BaAg4Sb2 [P42/mnm], (100) surface plane, 8.5 Å film | DFT-HSE06 (remark: doubtful: it includes the strain energy of another functional's geometry) | E_surf 0.53 J m⁻²
chalcopyrite CdSnP2 [I-42d] | PBEsol+D3 | mean atomic volume 24.4 Å^3/atom
Hf4RhZn [P4/mmm], Ti dopant on a Hf site (Ti_Hf) (13-fold site), 1 in 16 | OFR2 (remark: doubtful: it includes the strain energy of another functional's geometry) | substitutional energy 0.19 eV
Sc2AsTe [P63/mmc], (11-20) surface, 9.8 Å film | PET-MAD-S 1.6 (machine-learned potential) | E_surf 1.10 J m⁻²